DFT results

compound  symmetry  case  theory  remark  result
LaPdZn  Pnma  -  HSE  -  calculated energy band gap 0.00 eV
ordered Y3In0.75Al0.25  P4/mmm  -  mBEEF  -  DOS within ~0.4 eV of E_F 1.208 states/eV per atom
BaSr8Ca4  -  slab cut parallel to the (100) plane, slab thickness of about 7 Å, indexed in the ordered cell, Ca atoms nearest the surface replaced with Eu  r²SCAN  -  work function φ 2.64 eV
TiCl2  R3m  sheet, 4 layers  DFT-LDA  -  ionization potential 4.47 eV
YSc2Pd3 (110) surface  P4/mmm  d_slab = 9.4 Å  r²SCAN  -  average distance from each atom to its closest neighbor 2.749 angstrom; vertical distance between the film's topmost and bottommost nuclei 7.489 angstrom; smallest interatomic separation 2.679 angstrom
ScCo2 (10-10) surface  P6_3/mmc  d_slab = 8.2 Å  GGA-PBEsol  -  γ_surf 2.19 J/m^2
BaBi2F12  P-1  substitutional O impurity at the F site (site 4 of 6), substituted fraction x = 1/24  HSE06+D3(BJ)  -  calculated E_LUMO − E_HOMO 3.478 eV; total magnetic moment per cell 1 μ_B; max. atomic spin moment m_s 0.948 μ_B
CaZnAsH  R-3m  -  r²SCAN  -  cell length a 4.117 angstrom; unit-cell parameter c 29.07 angstrom
Fe4CoSi  -  slab cut parallel to the (101) plane, slab thickness of about 11 Å, indexed in the ordered cell, Fe atoms nearest the surface replaced with Mn  GGA-PBEsol  -  DOS within ~0.2 eV of E_F 0.822 states/eV per atom; spin polarization ratio near the Fermi energy -1.22 %; max. atomic spin moment m_s 3.608 μ_B
WMoIrAg (010) surface  Pmm2  d_slab = 20.2 Å  HSE  -  work function φ 4.92 eV
Sc12ZnIn3  P4/mmm  Mg substituting for In (site 2 of 2), 1 in 6  PET-OMat-S (machine-learned potential)  -  substitution energy E_sub 1.37 eV
L12 TaRh3  -  substitutional Pb impurity at the Ta site, substituted fraction x = 1/8  HSE  -  DOS within ~0.4 eV of E_F 0.389 states/eV per atom
ordered Hf0.25Zr0.25Ti1.5Pd2InSb  C2  -  GGA-PBEsol  -  harmonic mean of the directional hole effective masses 0.881 m₀; mixing energy relative to ZrTi3Pd4In2Sb2 and HfTi3Pd4In2Sb2 in the C2 structure 0.005 meV atom⁻¹
NiAu  -  slab cut parallel to the (001) plane, thickness: approx. 14 Å  GGA-PBEsol  -  DOS within ~0.2 eV of E_F 1.092 states/eV per atom; spin polarization ratio near the Fermi energy -62.00 %; max. atomic spin moment m_s 0.540 μ_B
ScMnPt2  P4/mmm  neutral Mn vacancy, 32-atom cell  vdW-DF  -  DOS within ~0.4 eV of E_F 0.486 states/eV per atom; spin polarization ratio near the Fermi energy -71.68 %; total magnetic moment per cell 27.61 μ_B; max. atomic spin moment m_s 3.948 μ_B
Mg2CoWO6  R3  substitutional Ag impurity at the Mg site (site 1 of 2), substituted fraction x = 1/8  PBEsol+SOC  -  total magnetic moment per cell 12.97 μ_B; max. atomic spin moment m_s 2.698 μ_B; maximum absolute local orbital moment 0.221 μ_B
CeOsSi3 (100) surface  I4mm  d_slab = 6.2 Å  mBEEF  -  work function φ 4.35 eV
Zr2PtGa2 (100) surface  P4/mbm  d_slab = 16.2 Å  r²SCAN  -  γ_surf 1.99 J/m^2
Y4Cu4O4SeS3  I4mm  -  r²SCAN  -  electron effective mass m* 0.35 m₀
Cu6ZnGa  P-6m2  substitutional Si impurity at the Ga site, substituted fraction x = 1/6  r2SCAN+SOC  -  DOS within ~0.4 eV of E_F 0.283 states/eV per atom
K2NiF6  Fm-3m  (111) surface, 14.0 Å film  r²SCAN  -  ionization potential 8.14 eV
In4Si  P-1  -  GGA-PBEsol  -  volume per atom 24.1 Å^3/atom
IrRhGe4 (110) surface  I4_1/amd  d_slab = 6.2 Å  HSE  doubtful: it includes the strain energy of another functional's geometry  γ_surf 1.11 J/m^2
W2Si  Fddd  Ga substituting for Si, 1 in 12  r²SCAN  -  cell length a 4.865 angstrom; cell length b 8.468 angstrom; unit-cell parameter c 16.86 angstrom; average bond length at the dopant site (10 nearest neighbors) 2.556 angstrom; change in average atomic volume 0.475 %